Simulation summary

formula; symmetry; system; functional; remark; result
amorphous In-Zn-O with In:Zn = 1:1; -; O atom (neighbours Zn at 1.92 Å (which has 4 O), In at 2.15 Å (6 O), In at 2.18 Å (6 O), In at 2.26 Å (6 O)), defect-free, quenched sample 4; r²SCAN; "not checked against measurements; a learned potential made the glass"; O 1s BE shift (initial state only) vs. mean O BE of the defect-free film -0.45 eV
wurtzite AlN; #186; point defect Ru_{Al}, net spin 0 μB at charge +1 and 1 μB at charge 0; HSE06; such energies were too low in their lab check; "vertical transition energy for radiative electron capture, initial charge state +1 2.04 eV; vertical optical transition energy for electron ionization at q = 0 3.60 eV; E_em^vert (h⁺ capture, initial q = 0) 2.00 eV; optical ionization energy (vertical) for hole detrapping from charge +1 3.55 eV"
hydroxylated α-cristobalite SiO2(101) with 4.9 single silanols per nm²; -; reaction O-H* + HfCp(NMe2)3 → O-Hf(C5H5)(NMe2)2* + HNMe2 (first ligand exchange), 1.63 nm² cell; RPBE//r2SCAN+rVV10; not checked against measurements; "pre-reaction adsorption energy, negative when bound 0.19 eV; energy of the separated products relative to the separated reactants -0.75 eV; reaction energy at the most stable site found, from separated reactants to separated products -0.83 eV; ΔE_rxn from the separated reactants to the adsorbed products, prior to desorption -0.14 eV; energy needed to release the adsorbed product into the gas phase -0.62 eV"
fluorite CaF2; -; point defect Zr_{Ca}, with the pure elements as reservoirs; HSE06; "a hybrid suits this metal reservoir poorly; not checked against measurements"; "ΔH_f (E_F = E_VBM + E_g/2) -0.38 eV; lowest-formation-energy charge state at midgap 2 e; defect formation energy of the +2 charge state for E_F at the valence band edge -9.83 eV; defect formation energy of the +1 charge state for E_F at the valence band edge -3.62 eV; defect formation energy of the 0 charge state for E_F at the valence band edge 3.99 eV"
Ga(CH3)3 + CH3 → Ga(CH2)(CH3)2 + CH4 TS (abstraction, gas phase); -; doublet path; ωB97X-D3(BJ); -; "imaginary frequency ν‡ (absolute value) 1721 cm^-1; sum of Hirshfeld atomic charges Σq over the fragment from reactant 1 0.00 e; fragment spin population of reactant 1 0.47"
tetragonal WSi2; #139; free-standing (001) nanofilm (thickness 0.78 nm), 6 atomic layers, both faces Si-terminated and cut 1.29 Å above the next W layer, 300 K, current along [110]; r²SCAN; not checked against measurements; "ballistic conductance per unit width G/W 4.23 G₀/nm; specific ballistic conductance G_b/A 0.420 ×10¹⁵ S/m²; conductance per unit cross section relative to bulk in the ballistic limit 3.20; conductivity relative to bulk at the same constant relaxation time 2.03"
4H-SiC; #186; V_{Si}–C_{Si} center, 4H polytype, charge -1, spin 3/2, on the hexagonal site of Si and the quasi-cubic site of Si, about Cs symmetry, nucleus: Si with 4 C at 1.82 to 1.90 Å, 3.79 Å from the atom with the most spin, mean of 2 alike; HSE06; -; "spin density integrated over the atom's Voronoi cell 0.005 electrons; N_s↑ − N_s↓ in the atom's PAW sphere -0.003 electrons; l = 1 component of the spin population in the atom's PAW sphere -0.006 electrons; d contribution to the site's PAW-sphere spin magnetisation 0.009 electrons"
amorphous In-Ga-O with In:Ga = 1:5; -; "O atom (bonded to 3 Ga; 2.87 Å from the defect) at interstitial H (charge +1; as a hydroxyl; nearest metals Ga at 2.3 Å, Ga at 2.6 Å, Ga at 2.6 Å, Ga at 2.7 Å and Ga at 2.9 Å)"; LAK on r2SCAN geometries; "such values missed their lab check; a learned potential made the glass"; ¹⁷O NMR quadrupolar coupling parameter C_Q 3.24 MHz
F-terminated amorphous Al2O3 (7.2 F nm⁻²); -; Si atom (bonded to H and 3 N) of intact adsorbed SiH(NMe2)3, coverage 0.90 per nm²; r2SCAN+rVV10; "one small patch, and a learned potential made the glass; the surface is metastable, as it has a lower form"; "length of the Si–H bond 1.47 Å; shortest Si–N bond length 1.71 Å; Si-N bond length (max) 1.84 Å; height z (z = 0 at the top heavy atom of the adsorbate-free surface) 1.0 Å"
single Zr atom on freestanding 1H-MoSe2 monolayer with an Se divacancy formed by removing the top and bottom Se atoms of one column; -; -; RPBE on r2SCAN+rVV10 geometries; the same calculation in r2SCAN+rVV10 missed its lab check; "maximum binding energy over all sites, relative to the free atom (positive = bound) 5.38 eV; relative energy of the permeation transition state (reference: isolated atom) -2.93 eV; energy change from an adatom on the pristine sheet to the most stable site -3.49 eV; transition-state energy for passing through the sheet, relative to an adatom on the pristine sheet -1.04 eV"
cyclo[CH(O)CHCHCHCHCH]_ad + O_ad → cyclo[CCHCH(O)CHCHCH]_ad + OH_ad on the (0001) surface of Ru; -; -; harmonic transition-state theory on rev-vdW-DF2; this method missed its lab check on barriers; "log₁₀(k_1/s⁻¹), forward step, per site with θ = 1 for each adsorbed reactant, T = 200 °C -4.3; log₁₀(k_1/s⁻¹), forward step, per site with θ = 1 for each adsorbed reactant, T = 300 °C -1.2; log₁₀(k_1/s⁻¹), forward step, per site with θ = 1 for each adsorbed reactant, T = 400 °C 0.9; log10 of the backward rate constant in site⁻¹ s⁻¹ at 300 °C and unit coverages 7.0"
free-standing ZrO2 slab (parent phase: antipolar orthorhombic Pbca, orientation: (211), cation layers: 5); -; indexed on a 10.1 × 5.3 × 5.1 Å cell, in-plane lattice relaxed, with areas as cut, bare; r2SCAN+rVV10; "the same calculation in HSE06 missed its lab check; the k-mesh can miss a band edge"; E_vac − E_VBM(bulk) averaged over both surfaces 7.43 eV